* Be4CdS3Te2 (Imm2): mBEEF formation energy -0.72 eV per atom
* MnNi6Sn (P4/mmm): AM05 (remark: doubtful: it includes the strain energy of another functional's geometry) formation energy -0.13 eV per atom
* F3OPd (C2/m): rVV10 formation energy -0.93 eV per atom
* Ga2La2N2PdPt (P2_1/m): PET-OMat-S (machine-learned potential) formation energy -1.00 eV per atom
* Pb3TeSeI2 (Cm): r2SCAN formation energy -0.72 eV per atom
* IrRh2Sc (P4/mmm): RPA@r²SCAN formation energy -0.61 eV per atom
* ZrTaGaC (P-3m1), P-3m1 order with 17% unlike pairs: PET-OMat-S (machine-learned potential) formation energy -0.67 eV per atom
* Ag3PS4 (I-42m): PBEsol formation energy -0.19 eV per atom
* BiO5RbSr2 (Immm): PBEsol formation energy -2.02 eV per atom
* AuBa2N (Cmcm): MS-B86bl formation energy -0.49 eV per atom
* FrCsPtH2 (P4/mmm): LAK (remark: doubtful: it includes the strain energy of another functional's geometry) formation energy -0.48 eV per atom
* BaGe2Te3 (P-3m1): LDA (remark: doubtful: it includes the strain energy of another functional's geometry) formation energy -0.54 eV per atom
* Fe3Ge (Fm-3m), spins ferromagnetic: AM05 formation energy -0.18 eV per atom
* BiSbTl2 (P-4m2): rSCAN (remark: doubtful: it includes the strain energy of another functional's geometry) formation energy 0.11 eV per atom
* Si3Sn5 (P-4m2): WC formation energy 0.13 eV per atom
* BaBiK (F-43m): HSE06 formation energy -0.82 eV per atom
* CoRuSi3V (Pmm2): vdW-DF-cx (remark: doubtful: it includes the strain energy of another functional's geometry) formation energy -0.38 eV per atom
* C4ScZr (P6/mmm): PET-OMAD-S (machine-learned potential) (remark: doubtful: it relaxed to a cell whose proportions differ from the given one's by over 8%) formation energy 0.34 eV per atom
* Pt3Au (Cmmm): HSE06 (remark: doubtful: it includes the strain energy of another functional's geometry) formation energy 0.02 eV per atom
* GaInO4Zn (R3m): PBEsol formation energy -1.73 eV per atom
* Pd2NCl (P-6m2): r2SCAN (remark: doubtful: it includes the strain energy of another functional's geometry) formation energy 0.69 eV per atom
* Ag2SrTe2 (C2/c): MACE-MPA-0 (machine-learned potential) formation energy -0.71 eV per atom
* NbTiN (P4/nmm): HSE06 formation energy -0.93 eV per atom
* BaLaO5Ti2 (P4/mmm): SCAN (remark: doubtful: it includes the strain energy of another functional's geometry) formation energy -3.34 eV per atom